Compound, Symmetry, Case, Theory, Remark, Energy relative to the ordered P3m1 structure [meV atom⁻¹]
Al₂VTi₃N₂, "P6̄m2, no. 187", -, WC, doubtful: it includes the strain energy of another functional's geometry, 0.098
Nb₃TiSi₂Sn₂, "P3̄m1, no. 164", P3̄m1 atomic arrangement with 20% mixed pairs, OFR2, doubtful: it includes the strain energy of another functional's geometry, 1.287
InCu₃AuAg, "P3̄m1, no. 164", P3̄m1 atomic arrangement with 100% mixed pairs, hybrid DFT (HSE06), doubtful: it includes the strain energy of another functional's geometry, 5.246
VTi₃C₂P₂, "P6̄m2, no. 187", P6̄m2 atomic arrangement with 15% mixed pairs, hybrid DFT (HSE06), doubtful: it includes the strain energy of another functional's geometry, 5.391
AlTiN₂, "Pmma, no. 51", -, DFT (r2SCAN), doubtful, -50.19
MoRuIrO6, P-3m1, P-3m1 order with 0% unlike pairs, optPBE-vdW, doubtful: it includes the strain energy of another functional's geometry, -0.580
Pb₅Se₄Te, "P6₃/mmc, no. 194", -, DFT (r2SCAN), doubtful: it includes the strain energy of another functional's geometry, -0.765
Al₂TaTi₃N₂, "P6̄m2, no. 187", -, optB88-vdW, doubtful: it includes the strain energy of another functional's geometry, 4.435